{"compound": "the gas-phase dissociative electron attachment e⁻ + Si(NEtMe)(OMe)2 → Si(NEtMe)(OMe) + OCH3⁻", "method": "r2SCAN-D4//ωB97X-D3(BJ)", "remark": "not checked against measurements", "thermochemical threshold at 0 K [eV]": 1.42}
{"compound": "amorphous In-Ga-Zn-O (In:Ga:Zn = 1:1:4)", "system": "O atom (of a hydroxyl; neighbours Ga at 1.89 Å (which has 4 O), Zn at 2.05 Å (3 O), Zn at 2.26 Å (5 O); H at 0.976 Å; 0.98 Å from the defect) at interstitial H (charge -1; as a hydroxyl; nearest metals Zn at 2.4 Å, Zn at 2.5 Å, Ga at 2.5 Å, Ga at 2.8 Å and In at 3.2 Å)", "method": "LAK on r2SCAN geometries", "remark": "such values missed their lab check; a learned potential made the glass; it may ionize in a larger cell; metals trap two of the electrons, and in HSE06 such forms are almost never as stable as charge +1; includes a lasting rearrangement of the glass", "¹⁷O NMR quadrupolar coupling parameter C_Q [MHz]": -5.55, "quadrupole asymmetry parameter η": 0.43}
{"compound": "amorphous In-Ga-Zn-O (In:Ga:Zn = 4:2:3)", "system": "In atom (bonded to 6 O at 2.09 to 2.33 Å), sample 3, generated by quenching, no defect introduced", "method": "r²SCAN", "remark": "such values missed their lab check, which had only other elements; a learned potential made the glass", "¹¹⁵In quadrupolar coupling constant C_Q [MHz]": 214, "quadrupole asymmetry parameter η": 0.75}
{"compound": "amorphous InGaZnO4 generated with a cooling rate of 3 K/ps", "system": "O atom (neighbours Ga at 1.86 Å (which has 3 O), In at 2.12 Å (6 O), In at 2.16 Å (6 O), In at 2.37 Å (6 O); 2.91 Å from the defect) at an O vacancy (charge +1; the missing O was bonded to 1 In, 1 Ga and 2 Zn; nearest metals Ga at 1.9 Å, Zn at 2.0 Å, Zn at 2.3 Å, In at 2.5 Å and Zn at 3.0 Å)", "method": "HSE06 on r2SCAN geometries", "remark": "not checked against measurements; a learned potential made the glass; this form is never the stable one in HSE06", "¹⁷O a_iso [MHz]": -49.0, "smallest-magnitude ¹⁷O A-tensor principal component [MHz]": -38.3, "principal value of A(¹⁷O) with the second-largest magnitude [MHz]": -38.5, "largest-magnitude principal component of the oxygen-17 hyperfine interaction [MHz]": -70.0}
{"compound": "oxygen interstitial near the heterointerface of an amorphous Al2O3 film on amorphous InGa3Zn2O8", "system": "6.4 Å into the amorphous InGa3Zn2O8 from interface 2, bonded to 1 O at charge +2, bonded to 1 Ga + 2 In + 1 Zn at charge -2", "method": "HISS", "remark": "one site in one model; the same calculation in HSE06 missed its lab check", "+2/+1 CTL referenced to the VBM of amorphous InGa3Zn2O8 [eV]": 1.28}
{"compound": "ruthenium metal", "space_group": "#225", "system": "substitutional Te solute on the Ru site at a coherent (111) twin boundary", "method": "r²SCAN", "Bader charge of Te at the site nearest the fault plane [e]": 0.14, "nearest-neighbor distance of Te on the site nearest the fault plane [Å]": 2.722, "Q_Bader(Te), far from the fault [e]": 0.09, "shortest interatomic distance to Te at a site far from the fault [Å]": 2.764, "relaxation volume at a bulk-like site far from the fault plane [Å³]": 7.0}
{"compound": "dissociative attachment process e + CFCl3 → F⁻ + CCl3 in the gas phase", "method": "CCSD(T)//ωB97X-D3(BJ)", "remark": "not checked against measurements", "thermochemical threshold at 0 K [eV]": 1.16}
{"compound": "gas-phase dissociative electron attachment e⁻ + Ag(dmae) → Ag + dmae⁻", "system": "dmae: 2-dimethylaminoethoxo", "method": "ωB97M-V//ωB97X-D3(BJ)", "remark": "not checked against measurements", "thermochemical threshold at 0 K [eV]": 0.54}